Simulation summary

Task: estimate the MACE-MPA-0+D3(BJ) (machine-learned potential) result for MgAsSe$_{3}$ (R-3, no. 148).
Answer: elastic constant C44 8.14 GPa, highest zone-centre vibration of the computed cell 286.8 cm⁻¹ and Poisson's ratio (Hill average) 0.272

Task: estimate the MACE-MPA-0 (machine-learned potential) result for InGeO$_{3}$ (P-31m, no. 162).
Answer: elastic constant C44 39.93 GPa, Poisson's ratio (Hill average) 0.298, longitudinal speed of sound in a polycrystal 5.579 km/s, transverse speed of sound in a polycrystal 2.990 km/s and elastic Debye temperature 401.6 K

Task: estimate the PET-MAD-S 1.6+D3(BJ) (machine-learned potential) result for ZnBeMg$_{2}$Se$_{4}$ (I-42m, no. 121).
Answer: elastic constant C44 32.17 GPa, Poisson's ratio (Hill average) 0.309, longitudinal speed of sound in a polycrystal 4.767 km/s, transverse speed of sound in a polycrystal 2.505 km/s and elastic Debye temperature 295.4 K

Q: What does PET-OMAD-S (machine-learned potential) give for CdCa$_{2}$O$_{3}$ (P-3m1, no. 164)?
A: The elastic constant C44 is 57.51 GPa, the Poisson's ratio (Hill average) is 0.277, the longitudinal speed of sound in a polycrystal is 6.335 km/s, the transverse speed of sound in a polycrystal is 3.516 km/s and the elastic Debye temperature is 492.3 K.

Task: estimate the DFT (PBEsol) result for BiPbCu (F-43m, no. 216).
Answer: elastic constant C44 6.77 GPa, Poisson's ratio (Hill average) 0.392, longitudinal speed of sound in a polycrystal 2.798 km/s, transverse speed of sound in a polycrystal 1.178 km/s and elastic Debye temperature 135.7 K

Task: estimate the SevenNet-0 (machine-learned potential) result for Al$_{2}$ZnMo (I-4m2, no. 119).
Answer: elastic constant C44 42.06 GPa, Poisson's ratio (Hill average) 0.429, longitudinal speed of sound in a polycrystal 5.438 km/s, transverse speed of sound in a polycrystal 1.913 km/s and elastic Debye temperature 264.0 K

Q: What does SevenNet-l3i5 (machine-learned potential) give for RuWTiC (P-6m2, no. 187)?
A: The elastic constant C44 is 53.46 GPa, the Poisson's ratio (Hill average) is 0.384, the longitudinal speed of sound in a polycrystal is 5.666 km/s, the transverse speed of sound in a polycrystal is 2.462 km/s and the elastic Debye temperature is 354.4 K.

Q: What does MACE-MPA-0 (machine-learned potential) give for ordered Cd$_{0.5}$Mg$_{0.5}$S$_{0.25}$Se$_{0.75}$ (P3m1, no. 156)?
A: The elastic constant C44 is 13.80 GPa, the Poisson's ratio (Hill average) is 0.341, the longitudinal speed of sound in a polycrystal is 3.977 km/s, the transverse speed of sound in a polycrystal is 1.952 km/s and the elastic Debye temperature is 215.6 K.

Task: estimate the PET-MAD-S 1.6+D3(BJ) (machine-learned potential) result for Hf4ZrS6Se4 (P3m1).
Answer: elastic constant C44 8.27 GPa and Poisson's ratio (Hill average) 0.237

Task: estimate the SevenNet-l3i5 (machine-learned potential) result for NbZrAs$_{2}$ (P6$_{3}$mc, no. 186).
Answer: elastic constant C44 98.83 GPa, Poisson's ratio (Hill average) 0.352, longitudinal speed of sound in a polycrystal 5.197 km/s, transverse speed of sound in a polycrystal 2.483 km/s and elastic Debye temperature 309.9 K

Q: What does MACE-MPA-0 (machine-learned potential) give for B$_{3}$PAsSb (P3m1, no. 156)?
A: The elastic constant C44 is 56.47 GPa, the Poisson's ratio (Hill average) is 0.308, the Vickers hardness (empirical estimate) is 9.608 GPa, the longitudinal speed of sound in a polycrystal is 6.841 km/s, the transverse speed of sound in a polycrystal is 3.600 km/s and the elastic Debye temperature is 489.7 K.

Task: estimate the DFT (PBEsol) result for YInCu2O4 (R-3m) (1 + 1 superlattice).
Answer: elastic constant C44 14.51 GPa, Poisson's ratio (Hill average) 0.380, longitudinal speed of sound in a polycrystal 5.567 km/s, transverse speed of sound in a polycrystal 2.450 km/s and elastic Debye temperature 338.9 K

Q: What does MACE-MPA-0 (machine-learned potential) give for Tl$_{2}$SbBi (I-42d, no. 122)?
A: The elastic constant C44 is 8.86 GPa, the Poisson's ratio (Hill average) is 0.388, the longitudinal speed of sound in a polycrystal is 2.307 km/s, the transverse speed of sound in a polycrystal is 0.986 km/s and the elastic Debye temperature is 97.07 K.

Q: What does DFT (PBEsol) give for Al$_{3}$In$_{3}$As$_{2}$Sb$_{4}$ (P3m1, no. 156)?
A: The elastic constant C44 is 22.72 GPa, the Poisson's ratio (Hill average) is 0.288, the Vickers hardness (empirical estimate) is 3.830 GPa, the longitudinal speed of sound in a polycrystal is 4.146 km/s, the transverse speed of sound in a polycrystal is 2.262 km/s and the elastic Debye temperature is 242.7 K.

Task: estimate the PET-MAD-S 1.6 (machine-learned potential) result for InBaN (P4/nmm, no. 129).
Answer: elastic constant C44 21.76 GPa, Poisson's ratio (Hill average) 0.291, longitudinal speed of sound in a polycrystal 3.728 km/s, transverse speed of sound in a polycrystal 2.025 km/s and elastic Debye temperature 233.6 K

Q: What does SevenNet-0 (machine-learned potential) give for Mg2Zn3S4Te (R3m)?
A: The elastic constant C44 is 2.18 GPa, the Poisson's ratio (Hill average) is 0.423, the longitudinal speed of sound in a polycrystal is 4.361 km/s, the transverse speed of sound in a polycrystal is 1.594 km/s and the elastic Debye temperature is 189.2 K.

Task: estimate the AM05 result for SrMoF6 (P312).
Answer: elastic constant C44 16.38 GPa, largest spin moment on one atom 1.633 μB, Poisson's ratio (Hill average) 0.392, longitudinal speed of sound in a polycrystal 3.258 km/s, transverse speed of sound in a polycrystal 1.374 km/s and elastic Debye temperature 182.0 K

Task: estimate the SOGGA result for KNa2Au3SbP (R3m).
Answer: elastic constant C44 17.64 GPa, Poisson's ratio (Hill average) 0.299, longitudinal speed of sound in a polycrystal 2.753 km/s, transverse speed of sound in a polycrystal 1.475 km/s and elastic Debye temperature 170.4 K

Task: estimate the SevenNet-l3i5 (machine-learned potential) result for NbNiP$_{2}$ (P6$_{3}$/mmc, no. 194).
Answer: elastic constant C44 129.5 GPa, Poisson's ratio (Hill average) 0.313, longitudinal speed of sound in a polycrystal 7.325 km/s, transverse speed of sound in a polycrystal 3.820 km/s and elastic Debye temperature 526.1 K

Q: What does PET-OMAD-S (machine-learned potential) give for Ga$_{2}$PtSrSi (I4mm, no. 107)?
A: The elastic constant C44 is 45.98 GPa, the Poisson's ratio (Hill average) is 0.309, the longitudinal speed of sound in a polycrystal is 4.127 km/s, the transverse speed of sound in a polycrystal is 2.169 km/s and the elastic Debye temperature is 268.6 K.

Task: estimate the SevenNet-l3i5 (machine-learned potential) result for CuPtLa$_{2}$P$_{2}$ (P-6m2, no. 187).
Answer: elastic constant C44 39.12 GPa, Poisson's ratio (Hill average) 0.319, longitudinal speed of sound in a polycrystal 4.348 km/s, transverse speed of sound in a polycrystal 2.240 km/s and elastic Debye temperature 271.4 K

Task: estimate the SevenNet-0 (machine-learned potential) result for ScSnO2 (R-3m).
Answer: elastic constant C44 13.82 GPa, Poisson's ratio (Hill average) 0.314, longitudinal speed of sound in a polycrystal 4.833 km/s, transverse speed of sound in a polycrystal 2.518 km/s and elastic Debye temperature 337.0 K

Q: What does PET-MAD-S 1.6 (machine-learned potential) give for CdCa$_{2}$Te$_{3}$ (P-3m1, no. 164)?
A: The elastic constant C44 is 23.41 GPa, the Poisson's ratio (Hill average) is 0.289, the longitudinal speed of sound in a polycrystal is 3.756 km/s, the transverse speed of sound in a polycrystal is 2.044 km/s and the elastic Debye temperature is 216.1 K.

Q: What does PET-OMat-S (machine-learned potential) give for Al$_{2}$MgB$_{6}$ (P6/mmm, no. 191)?
A: The elastic constant C44 is 44.33 GPa and the Poisson's ratio (Hill average) is 0.234.